Within rVV10, PbAs₂S₂Te₂ (R3̄m) is found to have an atomic volume of 27 Å^3/atom.
Zn4S3Se (P3m1) (-1% uniaxial strain along [0001]) was studied in Stillinger-Weber (force field), where its atomic volume equals 21 Å^3/atom.
Ru₂GeSi (P2₁) was studied in vdW-DF-cx (remark: doubtful: it includes the strain energy of another functional's geometry), where its heat of formation equals -0.4 eV/atom.
Within LDA, Ga₃PAs₂ (I4̄m2) is found to have an elastic stiffness c33 of 124.9 GPa, an elastic stiffness c44 of 61.97 GPa, a Poisson's ratio (Voigt–Reuss–Hill average) of 0.241, a theoretical Vickers hardness (H_v, empirical model) of 7.430 GPa, a polycrystalline longitudinal elastic wave velocity v_l of 5.341 km/s and a shear sound speed (polycrystalline) of 3.119 km/s.
Within PBE, LaTaN2F2 (Cmc21) (+2.25% shear strain between [001] and [010]) is found to have an energy relative to the unstrained structure of 0.942 meV per atom and a shearing stress (τ) of 0.889 GPa.
Ti₃ZrSi₈ (C222) ((001)-plane biaxial strain: +0.5%) was studied in PET-OMAD-S (machine-learned potential), where its atomic volume equals 15 Å^3/atom.
Within PBE, PtIrSi₂ (Pmn2₁) is found to have an electronic DOS g(E_F) of 0.131 states/eV per atom.
GaAl2Sb3 (I-4m2) was studied in TASK, where its computed band gap E_g equals 1.6 eV.
ScGaAl2Sb4 (P4/mmm) was studied in SevenNet-0 (machine-learned potential), where its minimum optical phonon frequency ω_min at the Γ point (imaginary modes negative) equals 13.76 cm⁻¹.
Within MACE-MPA-0 (machine-learned potential), Zn2PbSb (Pm) (remark: doubtful) is found to have a minimum optical phonon frequency ω_min at the Γ point (imaginary modes negative) of 14.03 cm⁻¹.
Sn₂Si₃Ge₅ (I4̄m2) was studied in PBEsol, where its atomic volume equals 24 Å^3/atom.
BiSbO₄ (Cmmm) (uniaxial strain ∥ [001]: +0.8%) was studied in GW (G0W0 from PBE), where its computed band gap E_g equals 1.6 eV.
NiPtSi₂ (Pmc2₁) (uniaxial strain ∥ [010]: +1.2%) was studied in CHGNet 0.3.0 (machine-learned potential), where its energy relative to the unstrained structure equals 0.229 meV per atom and its stress along the uniaxial loading direction (positive for tension) equals 0.530 GPa.
GaInSc₂O₆ (R3) ((0001)-plane biaxial strain: -1.5%) was studied in PBEsol, where its lattice parameter a equals 5.221 Å, its c-axis lattice parameter equals 14.21 Å, its mass density equals 5.503 g/cc, its average nearest-neighbor distance ⟨d_NN⟩ equals 2.003 Å, its shortest center-to-vertex distance in the In coordination polyhedron equals 2.099 Å and its longest center-to-vertex distance in the In coordination polyhedron equals 2.249 Å.
Al₆NbTi (Cmmm) (-1.5% [100] uniaxial strain, lateral dimensions fixed) was studied in LDA (VWN), where its N(E) within ~0.2 eV of E_F equals 0.314 states/eV per atom.
AgLa₃GeS₇ (P6₃) was studied in PBE, where its atomic volume equals 23 Å^3/atom.
ZrAs (P6₃/mmc) (wurtzite-type initial configuration) was studied in PBE, where its atomic volume equals 25 Å^3/atom.
Mg₄CBr₄ (I4/mmm) was studied in PBE, where its atomic volume equals 20 Å^3/atom.
Within HSE06, Cu₅Li₃O₄ (C2) is found to have a computed E_g^dir of 2.779 eV.
Within PBE, Sr2PbMgNb2O9 (P-3m1) (at 10 GPa) is found to have a dilatation ΔV/V of -6.137 %.
Within PET-OMat-S (machine-learned potential), Zn₃Hg₃P₄ (P4̄3m) is found to have a minimum optical phonon frequency ω_min at the Γ point (imaginary modes negative) of -43.57 cm⁻¹.
Within PBEsol, rocksalt BiSe is found to have a N(E) within ~0.2 eV of E_F of 0.705 states/eV per atom and a ⟨v_F⟩ of 9.943 10⁵ m/s.
Ru2IrNiSi8 (R3m) (at 5 GPa) was studied in PBE, where its lattice parameter a equals 3.833 Å, its c-axis lattice parameter equals 40.78 Å, its mass density equals 6.506 g/cc, its average nearest-neighbor distance ⟨d_NN⟩ equals 2.389 Å, its shortest center-to-vertex distance in the Ir coordination polyhedron equals 2.397 Å and its longest center-to-vertex distance in the Ir coordination polyhedron equals 2.517 Å.
PdPtSi (P6̄2m) ((0001)-plane biaxial strain: -1.5%) was studied in PBE (remark: without LO-TO splitting), where its highest optical phonon frequency at Γ equals 390 cm⁻¹.